DFT results

GeCSi6 in Cm, No. 8 by DFT-PBE (remark: doubtful: the cell and its end members may not have kept one structure) => GeSi3–CSi3 mixing energy (C2/m endmembers as reference) -133.3 meV atom⁻¹